Calculated properties

compound & space group & system & method & remark & result \\
\hline
substitutional H on an O site in amorphous indium aluminum oxide (In/Al = 2/1) & - & charge -1, with H bonded to Al at 1.63 Å, In at 1.99 Å, and 2.54 Å from the nearest O & r2SCAN & a learned potential made the glass; this method's wavenumbers just missed their lab check & highest H vibrational frequency in the harmonic approximation 1794 cm⁻¹; QTAIM charge of H -0.71 e \\
clean Mo(110) & - & band of the wag of CH2 bonded to two Mo and N (mixed with the rock of CH3 bonded to N; one mode per cell) at the reacting site after the step NMe2* → MeN=CH2* + H* (earlier: NMe2 is adsorbed alone), 1.1 nm² cell & r²SCAN+rVV10 & such values missed their lab check in r2SCAN+rVV10; the product may have lower forms & harm. freq. 1211 cm⁻¹ \\
clean W(110) & - & C atom (bonded to H and 2 C, and to 2 W of the surface) of intact adsorbed ZrCp(NMe2)3, coverage 0.88 per nm² & PBEsol ΔSCF on r²SCAN+rVV10 geometries & its lab check passed, but had no case like this; partly dissociated, with a bond stretched by over 18% & C 1s binding energy (referenced to the Fermi level, calibrated to one measured line) 284.77 eV \\
wurtzite GaN co-doped with Ca (8.33% of cation sites) and Zr (8.33% of cation sites) & - & (0001) film at -2% biaxial strain, one quasi-random Ga40Ca4Zr4N48 cell, uniform polarization reversal through the layered hexagonal structure & r2SCAN & the same calculation in r2SCAN+rVV10 missed its lab check; real films switch at far lower fields & intrinsic coercive field for forward switching, from the steepest slope of the energy path 43.1 MV/cm; E$_{c}$ (intrinsic, max. path slope, backward) 42.9 MV/cm \\
diffusion of the Ni self-interstitial along the coincidence interface of Si-terminated NiSi2(111) with N-terminated TiN(111) & - & matched at 7:12 surface cells, rotated by 10.9°, TiN strained by -2.8% and -2.8% & RPBE & the same calculation in r2SCAN missed its lab check; an idealized interface & migration energy barrier in the [$\bar{1}$01] direction 1.09 eV; migration energy barrier in the [1$\bar{2}$1] direction 1.09 eV \\
GaN & P6$_{3}$mc, No. 186 & ordered alloy formed by replacing 1 out of every 8 Ga atoms with Ge, wurtzite structure, neutral Ga7GeN8 cell of symmetry P3m1, in tension along [0001], other stresses relaxed & HSE06 on r²SCAN geometries & on a coarse k-mesh that may miss the band edges & HOMO–LUMO gap at the maximum r2SCAN stress (zero if the dopant introduces carriers) 0.00 eV \\
triclinic ordered GeSe$_{0.25}$S$_{0.75}$ & P$\bar{1}$, No. 2 & Ti at an interstitial site, an ordered alloy & DD-RSH-CAM & this charge state isn't settled & shortest Ti–S separation, defect charge +3 2.38 angstrom; shortest Ti–S separation, defect charge +1 2.39 angstrom; shortest Ti–S separation, defect charge -1 2.40 angstrom; shortest Ti–S separation, defect charge -2 2.53 angstrom \\
clean (110) AlAs & - & reaction Zn (adatom) + Al (top layer) → Zn (top layer) + Al (adatom) (incorporation of an adatom), 1.36 nm² cell & RPBE//r²SCAN+rVV10 & not checked against measurements & incorporation energy (negative = favorable) 0.22 eV \\
Sn-O bond breaking by H$_{3}$PO$_{4}$(aq) in SnO$_{2}$ modeled as a SnF$_{3}$-OSn(OH)$_{3}$ cluster & - & 3 further explicit waters, etchant at 1 mol/L, a path on which the metal first binds the new group & ωB97M-V/SMD//B3LYP-D4 & this method missed its lab check; rough, as its top isn't a saddle; the metal has fewer neighbors than in many solids, so may react far more easily than its film; the metal may hold too few waters; ωB97M-V's barriers on metals are below measured ones; forms with a further bridge, which can be much lower, were left out & ΔG‡(25 °C, largest rise from reactants or any earlier minimum) 72.4 kJ mol⁻¹; log10 of the pseudo-first-order Eyring rate constant per bond in s⁻¹ at 25 °C and 1 mol/L etchant 0.1 \\
the aqueous cleavage of the Ge-Ge bond of GeH2(OH)-GeH3 (a cluster model of germanium) by water (helped by NH3) & - & 3 further explicit waters, etchant at 1 mol/L, an alternative to the lowest path found, direct path with no adduct & ωB97M-V/C-PCM//B3LYP-D4 & this method missed its lab check; ωB97M-V's barriers for Ge and SiGe are far above those from measured etch rates & ΔG‡(25 °C, largest rise from reactants or any earlier minimum) 114.6 kJ mol⁻¹ \\
Hf(NMe2)4 adsorbed on amorphous Si3N4 with 4.3 F and 4.3 NH per nm² & - & coverage 0.86 per nm², intact & r²SCAN+rVV10 & one small patch, and a learned potential made the glass; the surface is metastable, as it has a lower form & q$_{ads}$ (Bader, net) 0.04 e; ΔE$_{vac}$ on adsorption -0.68 eV \\
(2×1)-reconstructed Ge(100) with one H on every dimer atom after H→Br exchange of 0.8 per nm² & - & 1.28 nm² cell & r²SCAN+rVV10 & from a provisional projection & mean ICOHP in the starting surface of the germanium–germanium back bonds that remain intact, surface Ge subsequently bonded to 1 added Br -5.08 eV; post-modification mean ICOHP of surviving Ge-Ge back bonds at surface Ge bonded to 1 added Br -5.03 eV \\